DFT results

transition-state theory on HSE06-D3(BJ)//r2SCAN+rVV10 run on α-cristobalite SiO2(101) with a single-silanol surface concentration of 4.9 × 10¹⁴ cm⁻², reaction O-Ti(OEt)3* + H2O → O-Ti(OH)(OEt)2* + EtOH (co-reactant's ligand exchange; following O-H* + Ti(OEt)4 → O-Ti(OEt)3* + EtOH; the grafted Ti is bonded to one O of the surface), lateral cell size 1.63 nm² (remark: r2SCAN+rVV10 missed its lab check on barriers; the products lie above the transition state) finished: log10 reaction rate (s⁻¹ per free site, from the gas, 1 Torr, 200 °C) = 4.6, log10 reaction rate (s⁻¹ per free site, from the gas, 1 Torr, 300 °C) = 4.1, log10 reaction rate (s⁻¹ per free site, from the gas, 1 Torr, 400 °C) = 3.7, base-10 logarithm of the forward reaction rate constant (s⁻¹) from the adsorbed complex at 100 °C = 8.5, base-10 logarithm of the forward reaction rate constant (s⁻¹) from the adsorbed complex at 200 °C = 9.3, base-10 logarithm of the forward reaction rate constant (s⁻¹) from the adsorbed complex at 300 °C = 9.9
transition-state theory on rev-vdW-DF2//r2SCAN+rVV10 run on Ge(111) with one H bonded to every outermost Ge atom, etch step Br2(g) → Br (on a further Ge) + Br (on the site's own Ge), with the surface's Ge-Ge and Ge-Ge (the named bond) parted (the first reaction of Br2 near the Ge-Ge back bond of (*Ge)2GeBr2; once the site has reacted with 1 HBr), A = 1.25 nm² per surface cell (remark: r2SCAN+rVV10 missed its lab check on barriers; a lower path may exist; another bond may react more easily) finished: log10 of the rate per empty site in s⁻¹ for gas-phase reactant at 1 Torr crossing the barrier at 25 °C = -0.2, log10 of the rate per empty site in s⁻¹ for gas-phase reactant at 1 Torr crossing the barrier at 250 °C = 0.9, log10 of the rate per empty site in s⁻¹ for gas-phase reactant at 1 Torr crossing the barrier at 600 °C = 1.7, log10 of the surface reaction rate constant in s⁻¹ at 25 °C, from the adsorbed state = 2.8, log10 of the surface reaction rate constant in s⁻¹ at 250 °C, from the adsorbed state = 7.1, log10 of the surface reaction rate constant in s⁻¹ at 600 °C, from the adsorbed state = 9.3
transition-state theory on rev-vdW-DF2//r2SCAN+rVV10 run on Si(100)-(2×1), with one I on each dimer atom, etch step (*Si)2(*SiI)SiI + MeOH(g) → (*Si)2(*SiI)Si(OCH3) + HI(g) (MeOH replacing I), 1.18 nm² cell (remark: r2SCAN+rVV10 missed its lab check on barriers; includes the strain of a crowded layer) finished: log10 reaction rate (s⁻¹ per free site, from gas, 1 Torr, 25 °C) = -21.3, log10 reaction rate (s⁻¹ per free site, from gas, 1 Torr, 250 °C) = -12.0, log10 reaction rate (s⁻¹ per free site, from gas, 1 Torr, 600 °C) = -6.9, log10 k (k in s⁻¹, reaction from the adsorbed state, 25 °C) = -15.0, log10 k (k in s⁻¹, reaction from the adsorbed state, 250 °C) = -4.6
transition-state theory on r2SCAN+rVV10 run on (0001)-oriented 4H-SiC in which every outermost silicon atom carries one hydrogen atom, etch step (*C)3Si• + BCl3(g) → (*C)3SiCl + BCl2(g) (the dangling bond taking Cl from BCl3), 0.98 nm² slab model (remark: this method missed its lab check on barriers; on the hexagonally stacked one of this polytype's two terraces; semilocal DFT tends to lower or remove radicals' barriers) finished: log10 reaction rate (s⁻¹ per free site, from gas, 1 Torr, 25 °C) = -3.1, log10 reaction rate (s⁻¹ per free site, from gas, 1 Torr, 250 °C) = -0.9, log10 reaction rate (s⁻¹ per free site, from gas, 1 Torr, 600 °C) = 0.5, log10 k (k in s⁻¹, reaction from the adsorbed state, 25 °C) = 3.3, log10 k (k in s⁻¹, reaction from the adsorbed state, 250 °C) = 7.2, log10 k (k in s⁻¹, reaction from the adsorbed state, 600 °C) = 9.2